Relaxed structures from a DFT study of the aqueous cleavage of the Hf-N bond of HfF3-NH2 (a cluster model of the oxidised surface of a nitride of Hf) by HCl; 3 further explicit waters, its parts already together

They can include metastable forms and fragments. Learned potentials proposed many of the starting structures.

The reactants' complex (1 Cl, 3 F, 9 H, 1 Hf, 1 N and 3 O atoms, singlet), relaxed in B3LYP-D4 in a continuum of water:
18
pbc="F F F"
F 1.505 -1.956 2.067
Hf -0.095 -1.074 1.337
F -1.214 -2.685 1.144
F -0.727 -0.348 3.047
N 1.283 0.807 1.041
Cl 1.766 0.804 -2.324
O 0.538 -1.431 -0.761
O -1.596 0.24 0.394
O -1.269 1.374 -1.903
H 0.81 1.656 1.368
H 1.551 0.986 0.06
H 2.155 0.736 1.574
H 0.051 -2.044 -1.337
H 0.974 -0.743 -1.353
H -2.163 0.822 0.925
H -1.489 0.667 -0.526
H -0.316 1.246 -2.137
H -1.766 0.944 -2.617

The products' complex (1 Cl, 3 F, 9 H, 1 Hf, 1 N and 3 O atoms, singlet), relaxed in B3LYP-D4 in a continuum of water:
18
pbc="F F F"
F 1.322 1.309 0.218
Hf 0.663 0.369 1.865
F 2.409 0.45 2.803
F -0.283 -0.599 3.345
N 0.832 -1.053 -1.827
Cl -0.058 2.602 2.898
O -1.387 0.418 0.866
O 1.002 -1.392 0.874
O -1.432 0.735 -1.794
H 0.028 -0.408 -1.956
H 0.671 -1.917 -2.354
H 1.687 -0.605 -2.174
H -2.107 0.929 1.269
H -1.447 0.563 -0.12
H 0.931 -1.263 -0.793
H 0.692 -2.247 1.206
H -2.251 0.464 -2.24
H -1.271 1.646 -2.087

An intermediate (1 Cl, 3 F, 9 H, 1 Hf, 1 N and 3 O atoms, singlet), relaxed in B3LYP-D4 in a continuum of water:
18
pbc="F F F"
F -0.388 0.6 3.284
Hf -0.416 -0.578 1.706
F 0.867 -1.897 2.442
F -1.39 0.738 0.539
N 1.476 0.621 1.013
Cl -2.449 -1.835 2.333
O -0.374 2.007 -1.64
O -0.028 -0.546 -2.506
O -0.139 -1.676 -0.19
H 1.297 1.628 0.952
H 1.801 0.327 0.087
H 0.377 -2.497 -0.228
H -1.034 2.546 -2.102
H -0.818 1.699 -0.822
H -0.167 0.418 -2.315
H -0.761 -0.803 -3.087
H -0.121 -1.253 -1.119
H 2.267 0.501 1.653
